## A-La₂O₃, +5.4% shear deformation between [1-100] and [0001]
LDA results
energy relative to the unstrained cell: 10.17 meV/atom
shear stress: 3.876 GPa

## Ca2Ge2Te3Se [Pm]
PET-MAD-S 1.6 (machine-learned potential) results
shear modulus (Hill average): 27.21 GPa
Young's modulus (Hill average): 64.61 GPa
highest zone-centre vibration of the computed cell: 214.3 cm⁻¹
energy of mixing from CaGeTe2 and CaGeSe2 in the R-3m structure: 11.13 meV/atom
Poisson's ratio (Hill average): 0.187
longitudinal speed of sound in a polycrystal: 3.791 km/s

## SrMgAgZn [R3m]
HSE06 results
formation energy: -0.2 eV per atom

## tetragonal Ru₂CO [I4₁/amd]
r²SCAN results
density of states within about 0.2 eV of the Fermi level: 0.797 states/eV per atom

## trigonal ZrPb₂S₃Se₃ [P3m1]
rMS-RPBEl results
density of states within about 0.2 eV of the Fermi level: 0.139 states/eV per atom

## rhombohedral Co₅Al₂ [R-3m]
PBEsol results
density of states within about 0.2 eV of the Fermi level: 1.257 states/eV per atom
spin polarisation near the Fermi level: -70.14 %
shear modulus (Hill average): 66.24 GPa
Young's modulus (Hill average): 178.8 GPa
elastic constant C11: 348.0 GPa
elastic constant C12: 144.1 GPa

## RuPt2 [C2/m]
HSE06 results
calculated band gap: 0.0 eV

## monoclinic Nb₁₀SnPb [C2/m], -2.25% [100] uniaxial strain
PET-OMAD-S (machine-learned potential) results
energy relative to the unstrained cell: 4.358 meV/atom
uniaxial stress, positive in tension: -3.331 GPa

## hexagonal Nb₃C₂As [P6₃/mmc]
PET-OMat-S (machine-learned potential) results
remark: without LO-TO splitting
highest zone-center phonon: 574 cm⁻¹

## cubic Ta₃NbCo₄Ge₄ [P-43m]
SG4 results
remark: without LO-TO splitting
highest zone-center phonon: 320 cm⁻¹

## trigonal RbCsHg₂As₂ [P-3m1]
SevenNet-l3i5 (machine-learned potential) results
elastic constant C44: 6.62 GPa
Poisson's ratio (Hill average): 0.296
longitudinal speed of sound in a polycrystal: 2.486 km/s
transverse speed of sound in a polycrystal: 1.339 km/s
elastic Debye temperature: 135.7 K

## cubic Ca₂AlTaO₆ [Fm-3m]
revTPSS results
formation energy: -3.1 eV per atom